DFT results

RPBE run on scandium trialuminide (Al3Sc) (Pm-3m, No. 221), L1₂ structure, shear on (111) along [-1-12], all other stresses relaxed (remark: the same calculation in r2SCAN missed its lab check; in r2SCAN an instability sets in before the peak) finished: ideal shear strength (first peak of the true stress) = 10.6 GPa
DFT (PBEsol) run on tungsten carbide (WC) (P-6m2, No. 187), WC-type phase, hydrostatically compressed to 8 GPa, then sheared along [1-100] on (0001), other stresses kept at their preload values, stress and strain measured from the preloaded state (remark: not checked against measurements) finished: ideal shear strength (first peak of the true stress) = 39.6 GPa, engineering shear strain at the peak stress = 15.8 %
HSE06 on r²SCAN geometries run on zinc(II) sulfide (ZnS) (P63mc, No. 186), B4 structure, fully relaxed (pure) shear in the (0001)[1-100] system (remark: the same calculation in r2SCAN missed its lab check) finished: ideal shear strength (estimated at r2SCAN's peak strain) = 6.01 GPa